HSE06 hybrid DFT predicts that rhombohedral MoVF6 (R-3) (+0.75% axial strain in the [11-20] direction) has a min. optical phonon freq. at Γ (imag. as negative) of 98.59 cm-1.
DFT (PBEsol) predicts that rhombohedral BaB2HfO6 (R-3) has a min. optical phonon freq. at Γ (imag. as negative) of 72.54 cm-1, an average electronic part of the relative permittivity of 3.448, a n∞ (orientational average) of 1.857 and a linear birefringence (e-ray index minus o-ray index) of -0.149.
DFT (PBEsol) predicts that triclinic In2Zn2MgSe6 (P1) ((100) biaxial strain, ε = -2%) has a min. optical phonon freq. at Γ (imag. as negative) of 41.90 cm-1.
HSE06 hybrid DFT gives cubic InPd (Pm-3m) (+2.25% axial strain in the [111] direction) a min. optical phonon freq. at Γ (imag. as negative) of 119.4 cm-1.
SOGGA11 predicts that trigonal BeSrSbH (P3m1) (uniaxial [0001] strain of +3%, laterally clamped) has a min. optical phonon freq. at Γ (imag. as negative) of 104.7 cm-1.
DFT (PBEsol) gives tetragonal PdNbSi (I4mm) a min. optical phonon freq. at Γ (imag. as negative) of 125.9 cm-1, a 300 K lattice-scattering resistivity in the basal plane of 51.10 μΩ·cm, a 300 K lattice-scattering resistivity along c of 138.0 μΩ·cm, a λ of 1.155 and an electronic mean free path ℓ at 300 K of 2.997 nm.
PET-OMat-S (machine-learned potential) predicts that orthorhombic SrP (Immm) has a min. optical phonon freq. at Γ (imag. as negative) of 111.9 cm-1.
DFT (PBEsol) gives SnGe3Si6 (R3m) (+1.2% biaxial strain in the (0001) plane) a min. optical phonon freq. at Γ (imag. as negative) of 46.96 cm-1.